Computed values

| Compound | System | Functional | Remark | Result |
|---|---|---|---|---|
| reaction Ru(tmm)(CO)3* → Ru(CH2C(CH)CH2)(CO)3* + H* on Ru(10-11) | tmm: trimethylenemethane | harmonic transition-state theory on RPBE//rev-vdW-DF2 | - | log10(k_1/s⁻¹), forward step, T = 200 °C 7.9; log10(k_1/s⁻¹), forward step, T = 300 °C 8.9; log10(k_1/s⁻¹), forward step, T = 400 °C 9.5; log₁₀(k_−1/s⁻¹), reverse step, per site with θ = 1 for each reacting adsorbate, T = 300 °C 1.4; log10 of the reaction probability per gas-surface collision at 300 °C 0.0 |
| the reaction Ti(NH2)CpCl2* → Ti(HCl)Cp(NH)Cl* on N/Ti-terminated TiN(100) | - | harmonic transition-state theory on rev-vdW-DF2 | this method missed its lab check on barriers; no saddle, and the path may rise further | log10(k_1/s⁻¹), forward step, T = 200 °C -27.7; log10(k_1/s⁻¹), forward step, T = 300 °C -20.0; log10(k_1/s⁻¹), forward step, T = 400 °C -14.5 |
| the reaction Me-amd* + CH3CH2OH* → HMe-amd* + CH3CH2O* on Ir(111) | HMe-amd: N,N'-dimethylacetamidine, Me-amd: N,N'-dimethylacetamidinate | harmonic transition-state theory on rev-vdW-DF2 | this method missed its lab check on barriers | log10 of the forward reaction rate per site in s⁻¹ at unit coverages and 200 °C 8.5; log10 of the forward reaction rate per site in s⁻¹ at unit coverages and 300 °C 9.0; log10 of the forward reaction rate per site in s⁻¹ at unit coverages and 400 °C 9.3; log₁₀(k_−1/s⁻¹), reverse step, per site with θ = 1 for each reacting adsorbate, T = 300 °C 13.1 |
| the reaction OH* → H* + O* on Rh(111) precovered with 9.9 O per nm² | 1.01 nm² cell | harmonic transition-state theory on rev-vdW-DF2 | this method missed its lab check on clean surfaces' barriers; the layer rearranges into a higher form than its reference, and a lower one may exist; the search may have missed a lower arrangement of the layer | log10(k_1/s⁻¹), forward step, T = 200 °C 0.4; log10(k_1/s⁻¹), forward step, T = 300 °C 2.6; log10(k_1/s⁻¹), forward step, T = 400 °C 4.2 |
| SiF4(ads) → SiF3(ads) + F(ads) on the Mo(110) surface | - | harmonic transition-state theory on RPBE//rev-vdW-DF2 | the saddle is mainly another motion than the bond's breaking; the reactant is unbound in this method, so this means little | log10(k_1/s⁻¹), forward step, T = 200 °C 6.8; log10(k_1/s⁻¹), forward step, T = 300 °C 7.7; log10(k_1/s⁻¹), forward step, T = 400 °C 8.3 |
| surface dissociation step SiH4* + * → SiH3* + H* on Ni/Si-terminated NiSi(111) | - | harmonic transition-state theory on r2SCAN+rVV10//rev-vdW-DF2 | the same calculation in rev-vdW-DF2 missed its lab check on barriers; the saddle is mainly another motion than the bond's breaking | log10(k_1/s⁻¹), forward step, T = 200 °C 9.8; log10(k_1/s⁻¹), forward step, T = 300 °C 10.1; log10(k_1/s⁻¹), forward step, T = 400 °C 10.3; log₁₀(k_−1/s⁻¹), reverse step, per site with θ = 1 for each reacting adsorbate, T = 300 °C -1.3; log10 of the reaction probability per gas-surface collision at 300 °C -1.5 |
| surface decomposition of CHNH2* to CHNH* + H* on the Si termination of Mo3Si(110) | - | harmonic transition-state theory on optB88-vdW//rev-vdW-DF2 | the same calculation in rev-vdW-DF2 missed its lab check on barriers | log10(k_1/s⁻¹), forward step, T = 200 °C 2.7; log10(k_1/s⁻¹), forward step, T = 300 °C 4.6; log10(k_1/s⁻¹), forward step, T = 400 °C 6.0; log₁₀(k_−1/s⁻¹), reverse step, per site with θ = 1 for each reacting adsorbate, T = 300 °C 6.9 |
| reaction Ta(N(CH3)2)2(NH2)* → Ta(HN(CH3)2)(N(CH3)2)(NH)* on N-terminated ε-TaN(10-11) | - | harmonic transition-state theory on RPBE//rev-vdW-DF2 | - | log10(k_1/s⁻¹), forward step, T = 200 °C 0.9; log10(k_1/s⁻¹), forward step, T = 300 °C 3.0; log10(k_1/s⁻¹), forward step, T = 400 °C 4.4; log10(k_−1/s⁻¹), reverse step, T = 300 °C 4.6 |
| the reaction SiCl* + H* → HCl* + Si* on Si-terminated tetragonal MoSi2(112) | - | harmonic transition-state theory on RPBE//rev-vdW-DF2 | the surface itself rearranges | log10 of the forward reaction rate per site in s⁻¹ at unit coverages and 200 °C -1.3; log10 of the forward reaction rate per site in s⁻¹ at unit coverages and 300 °C 1.3; log10 of the forward reaction rate per site in s⁻¹ at unit coverages and 400 °C 3.1; log₁₀(k_−1/s⁻¹), reverse step, per site with θ = 1 for each reacting adsorbate, T = 300 °C 9.5 |
| the reaction Ta(CH3)3Cl2* + SiCl3* → Ta(CH3)3Cl* + SiCl4* on Si-terminated TaSi2(10-12) | - | harmonic transition-state theory on rev-vdW-DF2 | this method missed its lab check on barriers | log10 of the forward reaction rate per site in s⁻¹ at unit coverages and 200 °C -4.8; log10 of the forward reaction rate per site in s⁻¹ at unit coverages and 300 °C -1.6; log10 of the forward reaction rate per site in s⁻¹ at unit coverages and 400 °C 0.6; log₁₀(k_−1/s⁻¹), reverse step, per site with θ = 1 for each reacting adsorbate, T = 300 °C 3.9 |
| reaction Ti(CH3CH(CH3)O)* + H* → Ti* + CH3CH(CH3)OH* on Si-terminated C54-TiSi2(111) | - | harmonic transition-state theory on r2SCAN+rVV10//rev-vdW-DF2 | the same calculation in rev-vdW-DF2 missed its lab check on barriers; the saddle is only one stage's, and another may be higher; DFT didn't follow the whole path | log10 of the forward reaction rate per site in s⁻¹ at unit coverages and 200 °C -8.4; log10 of the forward reaction rate per site in s⁻¹ at unit coverages and 300 °C -4.6; log10 of the forward reaction rate per site in s⁻¹ at unit coverages and 400 °C -2.0; log₁₀(k_−1/s⁻¹), reverse step, per site with θ = 1 for each reacting adsorbate, T = 300 °C 11.6 |
| reaction of adsorbed Al(CH3)3Cl with adsorbed Ti(CH3)Cl2 to give adsorbed Ti(CH3)2Cl2 and adsorbed Al(CH3)2Cl on Al-terminated γ-TiAl(110) | - | harmonic transition-state theory on r2SCAN+rVV10//rev-vdW-DF2 | the same calculation in rev-vdW-DF2 missed its lab check on barriers; the energy of spin polarization is rev-vdW-DF2's; the saddle is only one stage's, and another may be higher; DFT didn't follow the whole path; the slab's lower magnetic state isn't used | log10 of the forward reaction rate per site in s⁻¹ at unit coverages and 200 °C 10.2; log10 of the forward reaction rate per site in s⁻¹ at unit coverages and 300 °C 10.6; log10 of the forward reaction rate per site in s⁻¹ at unit coverages and 400 °C 10.9 |